Calculated properties

At the r2SCAN level, a missing nitrogen atom with 2 added hydrogen atoms near the GaN(0001)/Al2O3 interface (interface 2 (Al2O3 on N-polar GaN(000-1)), 0.9 Å into the GaN) (remark: one site in one model; not checked against measurements) shows an energy required to remove 2 H as free atoms, with the charge staying at +2 of 4.98 eV, an energy required to remove 2 H as free atoms, with the charge staying at +1 of 3.90 eV, an energy required to remove 2 H as free atoms, with the charge staying at 0 of 4.15 eV, an energy required to remove 2 H as free atoms, with the charge staying at -1 of 4.82 eV, a binding energy relative to 2 atomic H (positive if bound), Fermi level at the center of the GaN bandgap of 4.85 eV and a binding energy of 2 H atoms with respect to free atoms, positive for bound, Fermi level at the GaN conduction-band edge of 3.90 eV.